1. Nb6W in R-3: PET-OMAD-S (machine-learned potential) bulk modulus K 162 GPa
2. CsCaI3 in Cmcm: MACE-MPA-0 (machine-learned potential) bulk modulus K 13 GPa
3. CdTiGa2 in P4/mmm: r2SCAN bulk modulus K 103 GPa
4. Co2PtNi in Pmma: EAM (force field) bulk modulus K 190 GPa
5. PdSe2Br6 in P-1: r2SCAN+D3(BJ) bulk modulus K 12 GPa
6. CrPt7 in Fm-3m: r2SCAN bulk modulus K 254 GPa
7. Nb2CoMo6 in C2/m: SevenNet-l3i5 (machine-learned potential) bulk modulus K 239 GPa
8. Fe3CuSi4 in R3: PET-OMat-S (machine-learned potential) bulk modulus K 198 GPa
9. Sr2RhPt3Si4 in P-4m2: PET-OMat-S (machine-learned potential) bulk modulus K 114 GPa
10. C8H9N3O2Se2 in P-1: r2SCAN+D3(BJ) bulk modulus K 14 GPa
11. In3CuAl3Ge2 in P-62m: HSE06 bulk modulus K 66 GPa
12. Cu2Te3 in R-3m: rVV10 bulk modulus K 55 GPa
13. Ta2MoRe in Fm-3m: MACE-MPA-0 (machine-learned potential) bulk modulus K 324 GPa
14. MgScIn6 in P4/mmm: PET-OMat-S (machine-learned potential) bulk modulus K 49 GPa
15. Hg2SiS4 in I-42m: r2SCAN bulk modulus K 37 GPa
16. MnCo2Zn3 in Cmmm: MACE-MPA-0 (machine-learned potential) bulk modulus K 130 GPa
17. Ta5V3N6 in C2/m: PET-OMat-S (machine-learned potential) bulk modulus K 267 GPa
18. SrMg2P2O8 in P-3: PBEsol bulk modulus K 80 GPa
19. vacancy-ordered double perovskite rubidium hexachlorostannate: PET-OMat-S (machine-learned potential) bulk modulus K 10 GPa
20. Ta3Co2Mo4 in P-3m1: MACE-MPA-0 (machine-learned potential) bulk modulus K 224 GPa
21. HfTaFe4 in P-3m1: r2SCAN bulk modulus K 169 GPa
22. YPt5As in P4/mmm: PET-OMat-S (machine-learned potential) bulk modulus K 171 GPa
23. HfTi2PdNi3As4 in Pm: PBEsol bulk modulus K 152 GPa
24. Ir3Pd in Pmmn, lattice parameters set to Co3Pd values: r2SCAN bulk modulus K 773 GPa